Calculated properties

r2SCAN meta-GGA gives Ba2O9STa7 (space group P4/nmm, tetragonal) a formation energy of -2.46 eV per atom. r²SCAN+rVV10 gives Ge7Hf6Se7 (space group Cmc21, orthorhombic) a formation energy of -0.98 eV per atom. r²SCANh gives Y16AgGa15O48 (space group P-1) a formation energy of -2.94 eV per atom. r2SCAN meta-GGA gives Ba2La(CO3)3F (space group P21/m) a formation energy of -2.64 eV per atom. r2SCAN meta-GGA gives Ca5S6Sc (space group P-3m1, trigonal) a formation energy of -2.38 eV per atom. r2SCAN meta-GGA gives Sr3La8Al16Th5O48 (space group I-42m) a formation energy of -3.54 eV per atom. r2SCAN meta-GGA gives CuSbSe (space group Imm2) a formation energy of -0.03 eV per atom. r2SCAN meta-GGA gives Au2Cr3Si6 (space group Immm, orthorhombic) a formation energy of -0.09 eV per atom. r²SCAN+U predicts that NiO3Pt (space group P21/c, monoclinic) has a formation energy of -0.91 eV per atom. r2SCAN meta-GGA predicts that strontium fluoroberyllate (SrBeF4) (space group P21/c, monoclinic) has a formation energy of -3.92 eV per atom. r2SCAN meta-GGA gives N24Si17Ti (space group Pm, monoclinic) a formation energy of -1.28 eV per atom. DFT (PBEsol) predicts that N4Sc5Zr5 (space group P-3m1, trigonal) has a formation energy of -1.19 eV per atom.